Calculated properties

Pd incorporated on the Si sublattice (PdSi) in low quartz (SiO₂) was studied in DFT (r2SCAN), where its Bader charge of the Pd atom (defect charge -4) equals 0.12 e.

Within DFT (r2SCAN), a Pd interstitial (Pdᵢ) in Zn₄SeS₃ (P4̄3m) (ordered phase of the alloy) is found to have a Bader charge of the Pd atom (defect charge +1) of 0.17 e and a Bader charge of the Pd atom (defect charge 0) of -0.13 e.